In₅NP₃As in R3m | TM (remark: doubtful: it includes the strain energy of another functional's geometry) | ΔEf 0.0 eV/atom
Fe₆In₂B in P6̄2m | HSE06 | ΔEf 0.1 eV/atom
Ba₃Fe₂O₈ in R3̄m | MS-B86bl (remark: doubtful: it includes the strain energy of another functional's geometry) | ΔEf -1.9 eV/atom
GaAlNP in Pmc2₁ | LDA (remark: doubtful: it includes the strain energy of another functional's geometry) | ΔEf -0.7 eV/atom